YNi4B (P6/mmm, hexagonal) (at 10 GPa) was studied in SevenNet-0 (machine-learned potential), where its volume equals 11.8 Å³ per atom.
Within LDA, KCdBiBr6 (P312, trigonal) (remark: doubtful) is found to have a harmonic mean of the directional hole effective masses of 2.451 mₑ.